Simulation summary

compound, symmetry, case, functional, remark, result
rhombohedral Li₂MgZnN₂, #160, "Zn_N⁰ (next to 4 Li, 3 Mg and 1 Zn), 24-atom simulation cell", r2SCAN, -, largest spin moment on one atom 0.148 μB
Ga2AlP2As, Fmmm, -, SevenNet-l3i5 (machine-learned potential), -, volume 17.2 Å³ per atom
Ba3Zn2P4, C2/m, "(010) surface, 8.6 Å film", HSE06, -, calculated band gap 0.60 eV
tetragonal MgZn₂HgTe₄, #82, -, SCAN+rVV10, -, volume 30.6 Å³ per atom
orthorhombic In₃As₂Sb, #25, "V_In⁰ (site 3 of 4), 24-atom simulation cell", HSE06, -, calculated gap between filled and empty levels 0.000 eV
NiAuSnSb, P3m1, "(11-20) surface, 4.1 Å film", HISS+SOC, doubtful: it includes the strain energy of another functional's geometry, surface energy 0.80 J/m²
trigonal InGaNAs, #156, "(112̄0) face, 7.5 Å thick film", PBEsol, -, surface energy 0.54 J/m²
rhombohedral Ti₃InS₆, #148, "(112̄0) face, 8.7 Å thick film", r2SCAN, -, surface energy 0.41 J/m²
monoclinic Ti₅Ta₃C₄, #8, "V_Ta⁰ (site 1 of 3), relative to the pure elements, supercell of 24 atoms", MACE-MPA-0 (machine-learned potential), -, formation energy 3.91 eV
trigonal Hf₄PtSe₆Te₄, #156, "V_Hf⁰ (site 4 of 4), 45-atom simulation cell", r2SCAN+SOC, -, density of states within about 0.4 eV of the Fermi level 0.162 states/eV per atom
OsCl4, Cmmm, "V substituting for Os, 1 in 6", LDA, -, net spin moment of the cell 0.995 μB; largest spin moment on one atom 1.122 μB
orthorhombic Sr₂CuF₆, #64, -, DD-RSH-CAM, doubtful, calculated widest gap near the Fermi level 11.54 eV
SrTl, -, "film, in (110) orientation,, thickness ≈ 8 Å", r2SCAN, -, calculated band gap 0.00 eV
trigonal ScCuSe₂, #156, "Sb_Se (3-fold site), 1 of 18 replaced", optB88-vdW, -, calculated widest gap near the Fermi level 0.404 eV; calculated gap between filled and empty levels 0.000 eV
tetragonal Hf₃Ge₂, #127, "Ta_Hf (6-fold site), 1 of 18 replaced", PBEsol, -, substitution energy 0.67 eV
Li3Ba2TaN4, C2/c, "(001) surface, 9.6 Å film", PBEsol, -, calculated smallest direct gap 1.486 eV
monoclinic MoSn₃S₄Te₄, #8, "Bi_Te (4-fold site), 1 of 8 replaced", MACE-MPA-0 (machine-learned potential), -, substitution energy 0.38 eV
monoclinic Au₂Ag₈In, #12, "(0 0 1) face, 6.2 Å thick film", HISS, -, density of states within about 0.2 eV of the Fermi level 0.283 states/eV per atom
SrHN, Cmcm, "(001) surface, 10.8 Å film", HISS, doubtful: it includes the strain energy of another functional's geometry, surface energy 0.34 J/m²
tetragonal MgTi₂Mo, #123, "(1 1 0) face, 6.8 Å thick film", PBEsol, -, surface energy 1.91 J/m²
Ti6CuZn, P4/mmm, "neutral Ti-on-Cu antisite, 32-atom cell", PBEsol, -, density of states within about 0.4 eV of the Fermi level 1.315 states/eV per atom
monoclinic CaAl₄O₇, #15, "C_O (site 1 of 4), 1 of 28 replaced", PBEsol, doubtful, calculated widest gap near the Fermi level 1.352 eV
triclinic CaSbO₄, #2, -, DD-PBE0, -, calculated widest gap near the Fermi level 5.920 eV; calculated gap between filled and empty levels 5.920 eV
rhombohedral TiTa₂Ru₄Al, #166, -, r2SCAN, -, formation energy -0.72 eV per atom